Crystal & System & Method & Remark & Isotropic ⁹¹Zr hyperfine coupling a [MHz] \\
\hline
baddeleyite (zirconium(IV) oxide) & $\mathrm{Ta_{Zr}}$-$\mathrm{O_{i}}$ complex, charge 0, spin 1/2, about C1 symmetry, nucleus: Zr with 8 O at 2.05 to 2.39 Å, 2.19 Å from the atom with the most spin & PBEsol on HSE06 geometries & this charge is never the stable one; the isotropic part is numerically unsure by about 3 MHz; the isotropic part lacks core polarization & 9.79 \\